{"compound": "Mo2CoB2", "space_group": "Immm", "system": "(100) surface, 7.9 Å film", "method": "PBEsol", "remark": "doubtful: the cells may differ in a second way, such as a distortion that only some of them made, so their differences needn't come from the stated change", "surface energy [J/m²]": 4.12}
{"compound": "tetragonal YZrGe", "space_group": "I4/mmm", "system": "(001) facet, 7.9 Å thick film", "method": "HSE12s", "remark": "doubtful: it includes the strain energy of another functional's geometry", "surface energy [J/m²]": 0.87}